Computed values

Crystal, Symmetry, Case, Method, Remark, Result
RuAl, Pm-3m, "in biaxial tension in (110), equal strains in the plane, free along its normal", DFT (r2SCAN), "run without spin, though a magnetic state lies lower at the highest stress; past the first instability in r2SCAN", stiffness of the softest long-wavelength acoustic wave (at 8% biaxial strain) 48.8 GPa; stiffness of the softest long-wavelength acoustic wave (at 10% biaxial strain) 24.6 GPa
LiNbO3, R3c, "LiNbO3-type structure, in uniaxial strain normal to (0001), lateral lattice held", DFT (r2SCAN), -, stiffness of the softest long-wavelength acoustic wave (at 9% tensile strain) 5.3 GPa
Rh, Fm-3m, "in shear on (001) along [100], other stresses relaxed", DFT (r2SCAN), -, stiffness of the softest long-wavelength acoustic wave (at 12.2% shear strain) 20.2 GPa
Ru, "Fm-3m, No. 225", under [111] uniaxial tensile stress, DFT (r2SCAN), -, stiffness of the softest long-wavelength acoustic wave (at 2.5% tensile strain) 114.4 GPa
Ir, Fm-3m, "in shear on (111) along [-1-12], other stresses relaxed", DFT (r2SCAN), -, stiffness of the softest long-wavelength acoustic wave (at 10.5% shear strain) 144.0 GPa; stiffness of the softest long-wavelength acoustic wave (at 14% shear strain) 109.7 GPa